DFT results

Crystal & System & Method & Remark & Mean energy of segregation per solute atom from its most stable position in bulk CoSi$_2$ (negative if exothermic) [eV] \\
\hline
C at the asymmetric 61.9° grain boundary (1 -5 5)/(-7 -1 1) (Σ17) in fluorite CoSi2 & lowest arrangement found, 3.96 solute atoms per nm² & RPBE & not checked against measurements; a lower structure may exist & -1.46 \\